r²SCAN gives Au<sub>2</sub>Lu in I4/mmm a phonon-limited resistivity at 300 K along the best direction in r2SCAN of 7.20 μΩ cm, a ratio of the highest to the lowest resistivity by direction in r2SCAN of 1.25, a phonon-limited resistivity at 77 K by Ziman's formula in r2SCAN of 1.76 μΩ cm, a rise of the phonon-limited resistivity with temperature at 300 K in r2SCAN of 0.34 % per K, a Drude lifetime of the electrons at 300 K of 21.5 fs and a plasma energy in r2SCAN of 5.24 eV.

r²SCAN gives TlPd<sub>5</sub>RbTe<sub>2</sub> in P4/mmm a phonon-limited resistivity at 300 K along the best direction in r2SCAN of 23.79 μΩ cm, a ratio of the highest to the lowest resistivity by direction in r2SCAN of 70.18, a phonon-limited resistivity at 77 K by Ziman's formula in r2SCAN of 7.14 μΩ cm, a rise of the phonon-limited resistivity with temperature at 300 K in r2SCAN of 0.346 % per K, a Drude lifetime of the electrons at 300 K in r2SCAN of 13.3 fs and a plasma energy in r2SCAN of 3.22 eV.